Relaxed structures from a DFT study of Ni substituting for Ru at the Σ5 (210)[001] symmetric tilt grain boundary in CsCl-type RuAl

They can include metastable forms and reference structures, such as a clean host or a free molecule. Learned potentials proposed many of the starting structures, and made any amorphous part.

A periodic cell (Al102NiRu101), relaxed in r2SCAN with the first 36 atoms held:
204
Lattice="8.9491 0 0 0 13.3405 0 0 0 23.1187" pbc="T T T"
Al 1.492 8.792 0.239
Al 4.475 8.792 0.239
Al 7.458 8.792 0.239
Ru 0 10.866 0.193
Ru 2.983 10.866 0.193
Ru 5.966 10.866 0.193
Al 1.492 2.019 0.323
Al 4.475 2.019 0.323
Al 7.458 2.019 0.323
Ru 0 4.009 0.529
Ru 2.983 4.009 0.529
Ru 5.966 4.009 0.529
Al 1.492 5.805 1.626
Al 4.475 5.805 1.626
Al 7.458 5.805 1.626
Al 1.492 12.457 1.63
Al 4.475 12.457 1.63
Al 7.458 12.457 1.63
Ru 0 7.885 1.984
Ru 2.983 7.885 1.984
Ru 5.966 7.885 1.984
Al 1.492 3.628 21.249
Al 4.475 3.628 21.249
Al 7.458 3.628 21.249
Ru 0 8.159 21.508
Ru 2.983 8.159 21.508
Ru 5.966 8.159 21.508
Ru 0 1.497 21.608
Ru 2.983 1.497 21.608
Ru 5.966 1.497 21.608
Al 1.492 12.789 22.153
Al 4.475 12.789 22.153
Al 7.458 12.789 22.153
Ru 1.492 6.187 22.344
Ru 4.475 6.187 22.344
Ru 7.458 6.187 22.344
Ru 0 1.166 2.052
Ru 2.983 1.166 2.052
Ru 5.966 1.166 2.052
Al 1.492 3.217 2.715
Al 4.475 3.217 2.715
Al 7.458 3.217 2.715
Al 1.492 9.859 2.739
Al 4.475 9.86 2.738
Al 7.458 9.859 2.739
Ru 0.001 5.164 3.465
Ru 2.984 5.164 3.465
Ru 5.966 5.164 3.465
Ru 0.001 11.795 3.462
Ru 2.983 11.795 3.462
Ru 5.967 11.795 3.462
Al 1.492 0.489 4.096
Al 4.475 0.49 4.094
Al 7.458 0.489 4.096
Al 1.492 7.2 4.057
Al 4.475 7.2 4.058
Al 7.457 7.2 4.057
Ru 0 2.485 4.707
Ru 2.983 2.486 4.708
Ru 5.966 2.486 4.707
Ru 0 9.167 4.725
Ru 2.983 9.167 4.724
Ru 5.966 9.167 4.725
Al 1.491 4.454 5.451
Al 4.475 4.454 5.451
Al 7.458 4.454 5.451
Al 1.491 11.107 5.522
Al 4.475 11.107 5.519
Al 7.459 11.107 5.522
Ru 0 6.501 6.047
Ru 2.983 6.501 6.05
Ru 5.965 6.501 6.051
Ru 0.001 13.129 6.08
Ru 2.986 13.129 6.078
Ru 5.965 13.129 6.078
Al 1.492 1.811 6.702
Al 4.475 1.813 6.703
Al 7.457 1.811 6.702
Al 1.492 8.489 6.702
Al 4.474 8.488 6.707
Al 7.456 8.489 6.703
Ru 0 3.787 7.44
Ru 2.983 3.79 7.441
Ru 5.966 3.79 7.441
Ru 2.986 10.395 7.547
Ru 5.963 10.395 7.547
Ru 0 10.39 7.561
Al 1.492 5.813 7.96
Al 4.475 5.816 7.966
Al 7.457 5.814 7.96
Al 1.5 12.472 8.036
Al 4.475 12.471 8.048
Al 7.45 12.472 8.037
Ru 0.001 1.154 8.728
Ru 2.985 1.155 8.728
Ru 5.966 1.155 8.728
Ru 0 7.769 8.805
Ru 2.985 7.778 8.806
Ru 5.964 7.778 8.806
Al 1.494 3.07 9.459
Al 4.475 3.073 9.462
Al 7.455 3.07 9.459
Al 1.502 9.695 9.668
Al 4.474 9.71 9.678
Al 7.448 9.696 9.667
Ru 0.001 5.164 9.942
Ru 2.977 5.182 9.948
Ru 5.973 5.182 9.948
Ru 0.001 11.825 10.043
Ru 2.974 11.825 10.063
Ru 5.976 11.825 10.063
Al 1.494 0.538 10.598
Al 4.475 0.531 10.595
Al 7.457 0.538 10.598
Ru 1.47 7.13 10.797
Ru 4.472 7.134 10.781
Ru 7.48 7.131 10.797
Ru 0 2.464 11.745
Ru 2.983 2.465 11.745
Ru 5.965 2.465 11.745
Al 1.491 4.535 11.798
Al 4.475 4.541 11.796
Al 7.459 4.535 11.798
Al 1.457 11.304 11.89
Al 4.475 11.314 11.886
Al 7.493 11.304 11.89
Ni 0 9.343 12.119
Ru 2.95 9.343 12.09
Ru 5.999 9.342 12.089
Al 1.489 0.885 13.191
Al 4.474 0.882 13.189
Al 7.459 0.885 13.191
Al 4.475 7.547 13.176
Al 7.478 7.55 13.184
Al 1.472 7.55 13.184
Ru 0 5.471 13.533
Ru 2.982 5.463 13.535
Ru 5.968 5.463 13.535
Ru 0 12.171 13.636
Ru 2.974 12.172 13.598
Ru 5.975 12.172 13.598
Al 1.493 3.485 14.298
Al 4.475 3.486 14.296
Al 7.457 3.485 14.298
Al 1.519 10.138 14.305
Al 4.475 10.129 14.283
Al 7.43 10.138 14.305
Ru 0 1.548 15.026
Ru 2.983 1.546 15.022
Ru 5.965 1.546 15.022
Ru 0 8.194 15.032
Ru 2.979 8.177 15.016
Ru 5.971 8.177 15.016
Al 1.493 6.143 15.613
Al 4.475 6.145 15.611
Al 7.457 6.142 15.613
Al 4.475 12.851 15.647
Al 1.5 12.851 15.663
Al 7.449 12.851 15.663
Ru 0.001 4.174 16.278
Ru 2.985 4.176 16.28
Ru 5.965 4.176 16.28
Ru 0 10.853 16.264
Ru 2.992 10.859 16.279
Ru 5.957 10.859 16.279
Al 1.502 8.888 17.014
Al 4.475 8.877 17.005
Al 7.448 8.888 17.014
Al 1.493 2.234 17.082
Al 4.475 2.235 17.081
Al 7.456 2.234 17.082
Ru 0 0.212 17.639
Ru 2.985 0.211 17.64
Ru 5.964 0.211 17.64
Ru 0 6.84 17.607
Ru 2.984 6.835 17.611
Ru 5.966 6.836 17.611
Al 1.49 4.849 18.259
Al 4.475 4.848 18.261
Al 7.461 4.849 18.259
Al 1.49 11.525 18.261
Al 4.475 11.527 18.27
Al 7.46 11.525 18.261
Ru 0.001 9.544 18.998
Ru 2.986 9.546 19.001
Ru 5.964 9.546 19.001
Ru 0.001 2.943 19.111
Ru 2.984 2.946 19.112
Ru 5.967 2.946 19.112
Al 1.492 7.52 19.524
Al 4.475 7.519 19.526
Al 7.458 7.52 19.524
Al 1.492 0.862 19.597
Al 4.475 0.862 19.599
Al 7.457 0.862 19.597
Ru 0 12.175 20.286
Ru 2.983 12.175 20.287
Ru 5.967 12.175 20.287
Ru 0 5.557 20.36
Ru 2.983 5.553 20.363
Ru 5.967 5.554 20.363
Al 1.491 10.257 21.02
Al 4.475 10.258 21.024
Al 7.459 10.256 21.021
